Simulation summary

| compound | space group | case | expt. | functional | remark | result |
|---|---|---|---|---|---|---|
| monoclinic Li3Be2I7 | C2, #5 | - | - | r2SCAN | - | mean refractive index change per unit pressure 56.84 10⁻³ per GPa; maximum stress-optic coefficient 14.36 per TPa; maximum acousto-optical figure of merit n⁶p²/(ρv³) for longitudinal sound waves 60.52 10⁻¹⁵ s³/kg; largest Brillouin scattering figure of merit n⁷p²/ρv 521.2 10⁻⁹ m² s/kg |
| monoclinic CsCuH2 | C2/c, #15 | temperature: 600, bands: hse06, doping: 21 | - | Boltzmann transport with scattering in proportion to the density of states (r2SCAN's bands fitted to HSE06's, with spin-orbit coupling) | - | Seebeck coefficient α with DOS-proportional scattering at an n-type doping level of 10²¹ cm⁻³ and 600 K 24 uV/K; Seebeck coefficient at 600 K and a hole concentration of 10²¹ cm⁻³ with a scattering rate proportional to the density of states 67 uV/K |
| rhombohedral TeI | R-3m, #166 | - | TeI (α, P-1): formation enthalpy -7.91 kJ/mol (298.15 K, e.m.f.) | optB86b-vdW | - | E_f -0.07 eV per atom |
| cubic ThOs | Pm-3m, #221 | - | - | r2SCAN | - | atomic volume 22.6 A^3/atom |
| triclinic Tc5ZnGa3Si6 | P-1, #2 | - | - | r2SCAN | without LO-TO splitting | highest optical phonon frequency at Γ 453 1/cm |
| tetragonal NiZrTiN2 | I4mm, #107 | - | - | r2SCAN | - | atomic volume 11.1 A^3/atom |
| orthorhombic KHCl2 | Pnnm, #58 | - | - | r2SCAN | - | crystal density 1.64 g/cc; energy relative to competing phases 18 meV atom⁻¹; E_coh per atom 2.87 eV per atom |
| scheelite-type TlReO4 | - | - | - | r2SCAN+rVV10 | - | largest principal effective mass of holes 2.39 m_0; splitting between the top two valence bands at the VBM 0.79 eV; minimum energy separation to the next conduction band for states near the CBM 0.39 eV; smallest energy separation to the next band among states near the valence band maximum 0.35 eV; energy of the lowest opposite-spin conduction state above the conduction band minimum 0.00 eV; energy separation between the VBM and the opposite-spin valence band edge 0.00 eV |
| InTiTaO6 | Pc | - | - | HSE06 | - | theoretical Eg (direct) 4.88 eV; crystal density 7.10 g/cc; energy relative to competing phases 21 meV atom⁻¹ |
| orthorhombic SrBi2 | Cmcm, #63 | - | - | r2SCAN | - | atomic volume 34.1 A^3/atom |
| hexagonal Nb2BAs | P63/mmc, #194 | - | - | PBEsol | - | net spin moment 0.00 μ_B/atom |
| cubic BaIrSi | P213, #198 | - | - | r2SCAN | - | width of the photon-energy range with indefinite permittivity 0.00 eV; CIELAB chroma 4; L* 75; CIELAB a* -4; CIE 1976 colour parameter b* 1; minimum principal-axis plasma energy ħω_p,min 2.91 eV |